Simulation summary

Calculations on Ta2CrMn2Co [C2/m] with HSE06 yield a S-wave velocity of the polycrystalline material of 2.799 km/s and a θD from elastic constants of 399.7 K.